Compound, System, Functional, Remark, Result
"silver (111) surface, bare before adsorption, with 6.9 × 10¹⁴ O atoms/cm² adsorbed", "reaction O(g) → O(surface), 0.86 nm² slab cell", r²SCAN+rVV10, "this method missed its lab check; a rebuilt layer, which a real surface needn't reach", mean ΔE_rxn from zero up to this coverage -3.43 eV
"2H-MoS2:Cl (P63/mmc, [Cl] = 7.7×10²⁰ cm⁻³, 2.08% of S sites)", "bulk van der Waals crystal, ordered neutral dopants, lattice fixed at undoped-host r2SCAN+rVV10 values, m (Cs) site, without spin-orbit coupling", HSE06 on r²SCAN+rVV10 geometries, "not checked against measurements; another form is close in energy, and other methods may prefer it", K conduction valley energy referenced to the CBM in the undoped host 0.001 eV; doping-induced change in the K conduction-valley energy relative to the CBM 0.038 eV